DFT results

PBE run on Ge6Si [C2/m] (remark: doubtful: the gap is so narrow that the bands may be crossed or inverted) finished: theoretical minimum vertical band gap = 0.053 eV
PBEsol run on BiClMnS2 [C2/m, no. 12] finished: cell parameter a = 12.25 Å, cell parameter along the b axis = 3.835 Å, c-axis lattice parameter = 9.183 Å